Calculated properties

## the gas-phase dissociative electron attachment e⁻ + Hf(NH2)(NMe2)2 → Hf(NMe2)2 + NH2⁻
r2SCAN-D4//ωB97X-D3(BJ) results
remark: not checked against measurements
E$_{th}$ (thermochemical, 0 K): 3.99 eV

## amorphous multicomponent oxide with In, Ga and Zn cations in a mole ratio of 1:1:4, In atom (with a share of the trapped electrons; neighbours O at 2.07, 2.09 and 2.27 Å; nearest metal Zn at 2.45 Å; 4.27 Å from the defect) at interstitial H (charge -1; as a hydroxyl; nearest metals Ga at 2.5 Å, Zn at 2.6 Å, Zn at 2.6 Å, In at 2.6 Å and Zn at 2.7 Å)
r2SCAN ΔSCF results
remark: not checked against measurements; a learned potential made the glass; it may ionize in a larger cell; metals trap two of the electrons, and in HSE06 such forms are almost never as stable as charge +1; without the cell's charged background, about 0.2 eV higher per unit of positive charge
indium 3d core-level binding energy minus its mean value in the film without defects: -0.75 eV

## the gas-phase reaction Pt(acac)2 + H2 → PtH(acac) + Hacac, acac: acetylacetonato
PBE0-D3(BJ) results
remark: not checked against measurements
298 K reaction enthalpy: 160.4 kJ/mol
entropy of reaction, ΔS$_{rxn}$ (T = 298 K, P = 1 bar): 107 J/(mol K)

## amorphous multicomponent oxide with In, Ga and Zn cations in a mole ratio of 5:1:6, Ga atom (bonded to 4 O at 1.81 to 1.87 Å), non-defective cell, melt-quench realization 1
r2SCAN results
remark: such values missed their lab check; a learned potential made the glass; the sign means little, as η is near 1
⁷¹Ga NMR quadrupolar coupling parameter C_Q: -12.3 MHz
asymmetry parameter of the nuclear quadrupole interaction: 0.91

## GaN(0001), with NH2 on three in four of the top Ga atoms and NH3 on the rest, band of the torsion of NH2 bonded to Ga (the 4th highest in wavenumber of 4 such; 2 modes per cell), 1.0 nm² cell
r2SCAN+rVV10 results
remark: the slab has an unscreened polarization field; less sure, as it couples to atoms that were held
share of the assigned vibration in the band: 76 %

## formation of Cu(acac)* and P(CH$_{3}$)$_{3}$* from the adsorbed acetylacetonato complex Cu(P(CH$_{3}$)$_{3}$)(acac) on Cu(111), acac: acetylacetonate
RPBE//rev-vdW-DF2 results
TS energy vs. gas-phase reactant: 0.87 eV

## polar orthorhombic ZrO$_{2}$ (space group 29) with a cation-site Ce fraction of 18.8%, cell relaxed to zero stress, single Zr$_{26}$Ce$_{6}$O$_{64}$ SQS, all units switched together through Pbcm, oxygen penetrating the cation planes
LDA results
remark: not checked against measurements
barrier height for polarization switching: 126.4 meV per formula unit
energy of the switched state referenced to the as-built state, dopants staying on the same sites: 0.9 meV per formula unit
spontaneous polarization P$_{s}$ (half the switched charge along c): 78.5 μC cm⁻²

## c-Si, Te–vacancy pair (V$_{Si}$–Te$_{Si}$), net magnetization 1 μB (q = +1), 2 μB (q = 0)
DD-r2SCAN + one-dimensional multiphonon theory with HSE06 coupling results
remark: the spin is unsure; the carrier changes its orbital on the way; from an extrapolated curve; such values missed their lab check badly, and real capture can be far faster
direct multiphonon hole capture cross-section at 300 K, charge state 0: 9.7e-16 cm²

## ordered Sc$_{0.125}$Al$_{0.875}$N [Cm, monoclinic], Cr interstitial, chemically ordered alloy
r2SCAN results
remark: a lower state may be missing
Cr local moment for q = +4 (PAW sphere): 1.78 μB
Cr local moment for q = +3 (PAW sphere): 2.43 μB
Cr local moment for q = +2 (PAW sphere): 1.61 μB
Cr local moment for q = +1 (PAW sphere): 0.82 μB
Cr local moment for q = -1 (PAW sphere): 2.26 μB

## wurtzite ZnO, vacancy–Cu defect pair (V$_{Zn}$–Cu$_{Zn}$), charge 0, spin 3/2, about C1 symmetry, nucleus: Cu with 4 O at 1.82 to 1.94 Å, part of the defect and with the most spin
HSE06 results
remark: sensitive to the k-mesh
Voronoi spin population of the atom: 0.981 electrons
l = 0 projected spin population in the atom's PAW sphere: -0.007 electrons
atomic p spin population ρ$_{p}$ (PAW sphere): 0.014 electrons
d-projected spin magnetization within the atom's PAW sphere: 0.956 electrons

## the gas-phase dissociative ionization e⁻ + RuMe(CO) → Ru(CO)⁺ + CH3 + 2 e⁻
PBE0-D3(BJ)//ωB97X-D3(BJ) results
remark: not checked against measurements
E$_{th}$ (thermochemical, 0 K): 9.87 eV

## freestanding ZrO$_{2}$ membrane with (101) faces and 3 cation layers, derived from the centrosymmetric Pbcn polymorph, clean slab, indexed to a 5.0 × 5.6 × 5.2 Å bulk cell
r2SCAN+rVV10 results
remark: not checked against measurements; the Pbcn crystal isn't quite a minimum; the film left that phase as it relaxed, and what it became depends on the search
mean bond length of oxygen with 2 cation neighbours on the face of higher vacuum level E$_{vac}$: 1.99 angstrom
mean net atomic charge from Bader analysis for oxygen bonded to 2 cations at the surface with the higher vacuum energy level: -1.27 e

## Rh$_{2}$YSi [P6$_{3}$/mmc, hexagonal], relaxed using the r2SCAN functional
r2SCAN + SOC results
product of bulk resistivity and electron mean free path for current along a, with constant mean free path: 65.4 ×10⁻¹⁶ Ω m²
product of bulk resistivity and electron mean free path for current along c, with constant mean free path: 12.3 ×10⁻¹⁶ Ω m²
ρ·λ (constant-MFP model, with ρ taken as 3/Tr σ): 26.8 ×10⁻¹⁶ Ω m²

## surface-bound CH$_{2}$CHCH$_{2}$ on the mixed Al/Co-terminated (110) plane of CoAl, slab cell with a surface area of 0.91 nm²
optB88-vdW//rev-vdW-DF2 results
remark: not checked against measurements
E$_{form}$ per adsorbate (mean, 1.1 nm⁻², reference states CH$_{4}$(g), H$_{2}$(g)): 2.03 eV
E$_{form}$ per adsorbate (mean, 2.2 nm⁻², reference states CH$_{4}$(g), H$_{2}$(g)): 2.02 eV
E$_{form}$ per adsorbate (mean, 3.3 nm⁻², reference states CH$_{4}$(g), H$_{2}$(g)): 2.07 eV
E$_{form}$ per adsorbate (mean, 4.4 nm⁻², reference states CH$_{4}$(g), H$_{2}$(g)): 2.10 eV
E$_{form}$ per adsorbate (mean, 6.6 nm⁻², reference states CH$_{4}$(g), H$_{2}$(g)): 3.00 eV

## a-InGaZnO$_{4}$ model prepared by cooling at 270 K/ps, Ga atom (bonded to 4 O; 2.60 Å from the defect) at interstitial H (charge -1; as a hydroxyl; nearest metals Ga at 2.5 Å, Zn at 2.6 Å, Ga at 2.6 Å, In at 2.8 Å and Ga at 3.0 Å)
r2SCAN results
remark: such values missed their lab check; a learned potential made the glass; metals trap two of the electrons, and in HSE06 such forms are almost never as stable as charge +1; includes a lasting rearrangement of the glass
⁷¹Ga NMR quadrupolar coupling parameter C_Q: -18.1 MHz
asymmetry parameter of the nuclear quadrupole interaction: 0.07

## sublimation of 2 mol of solid NbOCl$_{3}$ to 1 mol of gaseous Nb$_{2}$Cl$_{6}$O$_{2}$, structural motif: chains, space group: P-421m, formula units per primitive cell: 4
rev-vdW-DF2 results
remark: this method missed its lab check on differences between like compounds; this functional's sublimation energies depend on the pseudopotentials
static-lattice sublimation energy: 187.0 kJ/mol
ΔH$_{sub}$(298 K): 183.2 kJ/mol

## one added water molecule (whole or as two hydroxyls) in amorphous Ga-Zn oxide (Ga:Zn = 2:1), at a site beside a void where it rests at charge 0 as two hydroxyls, with O bonded to Ga at 1.87 Å, Zn at 2.12 Å, and O bonded to Ga at 1.92 Å, Zn at 2.05 Å, Zn at 2.16 Å, Fermi level at the conduction band minimum, against water vapour
HSE06 (relaxed in HSE06) results
remark: a learned potential made the glass; not checked against measurements, and a related check on crystals missed; without dispersion; one site in one model; includes a lasting rearrangement of the glass
E$_{form}$, charge state 0: -0.82 eV

## H-terminated In$_{0.25}$Ga$_{0.75}$N(000-1), reaction Mg(C5H5)2(g) + H* → MgC5H5* + C5H6(g) (exchange with a surface group; the molecule's C atom bonds to the surface group's H atom, and the rest of the molecule stays on the surface) at a surface N atom, fractional H surface coverage 0.75, slab supercell with 1.11 nm² surface area per side
r2SCAN+rVV10 results
remark: one random arrangement of the alloy
d(C–H) at the TS (bond formed): 1.35 angstrom
length of the shortest of 5 scissile Mg–C bonds in the TS geometry: 2.56 angstrom
length of the longest of 5 scissile Mg–C bonds in the TS geometry: 2.77 angstrom
TS bond length of the N–H bond that is cleaved: 1.41 angstrom
lower bound on the imaginary frequency of the transition state: 1092 cm-1

## β-ZrF$_{4}$ (100) facet, reaction Zr(CF3COO)4* → Zr vacancy + Zr(CF3COO)4(g) at a top Zr atom (originally bonded to 6 F), 1.54 nm² slab cell
ωB97M-V//r2SCAN+rVV10 results
remark: not checked against measurements; a state may be metastable
energy required for desorption of the etch product: 4.69 eV

## As-doped 4H-SiC (P6₃mc, 1.56% of C sites substituted, 7.6×10²⁰ cm⁻³), periodically repeated neutral dopants, h site coordinated by 4 Si, r2SCAN lattice constants of the pristine host, site symmetry 3m, no SOC
TASK on r2SCAN geometries results
remark: not checked against measurements; another form is close in energy, and other methods may prefer it
dopant-induced shift of the lowest CBM sublevel: -0.307 eV
spectral weight (split conduction band edge, lowest level): 28 %
energy shift on doping of the second-lowest component of the split conduction band minimum: -0.003 eV
unfolded spectral weight of the second-lowest component of the split conduction band minimum: 71 %

## clean (001) surface of C54-type TiSi$_{2}$, reaction HfCl4 → HfCl3* + Cl* at a full inhibitor layer of trimethoxy(propyl)silane (bound by Si(nPr)(OMe)3 → SiC5H13O2* + CH3O*; 1.3 per nm²), surface cell area 1.57 nm², p = 10 Pa
transition-state theory on optB88-vdW//r2SCAN+rVV10 results
remark: not checked against measurements; from a constrained structure, not a true saddle; the inhibitors move aside, over an unknown barrier; the slab has a lower form; with estimated vibrations
log10 of the reverse rate constant in s⁻¹ at 250 °C: 9.6
lg of the reactive collision probability at the surface at 250 °C: 0.0

## wurtzite-type ZnO with calcium substituted on 25% of the cation sites, 0 GPa, one Zn$_{36}$Ca$_{12}$O$_{48}$ quasirandom supercell, spatially uniform +P to −P switching through P6_3/mmc
r2SCAN results
remark: not checked against measurements
barrier height for polarization switching: 80.7 meV per formula unit
energy of the switched state referenced to the as-built state, dopants staying on the same sites: 5.2 meV per formula unit
spontaneous polarization P$_{s}$ (half the switched charge along c): 70.2 μC cm⁻²

## amorphous HfO$_{2}$ surface with an OH density of 6.7 nm⁻², BCl3 adsorbed, in-plane cell area 1.19 nm²
transition-state theory on optB88-vdW//r2SCAN+rVV10 results
remark: not checked against measurements; includes a surface proton's move; one patch of a glass that a learned potential made
Arrhenius E$_{des}$ for intact molecular desorption at 250 °C: 2.01 eV
base-10 logarithm of the rate constant for desorption of the intact molecule in s⁻¹ at 150 °C: -6.6
base-10 logarithm of the rate constant for desorption of the intact molecule in s⁻¹ at 250 °C: -2.0
base-10 logarithm of the rate constant for desorption of the intact molecule in s⁻¹ at 350 °C: 1.1
base-10 logarithm of the rate constant for desorption of the intact molecule in s⁻¹ at 450 °C: 3.3

## YCl$_{2}$ + SH dissociation channel of the isolated YCl$_{2}$(SH) molecule
PBE0-D3(BJ)//ωB97X-D3(BJ) results
remark: not checked against measurements
ΔE$_{diss}$(0 K): 3.98 eV